We ran PBEsol+U+D3 on a Zn(Cu) center in Cu1 F6 Na1 Rb2 (space group Fm-3m, #225) (site fraction 1/4) and found that its net spin moment of the cell is 5 μB and its largest spin moment on one atom is 1.116 μB.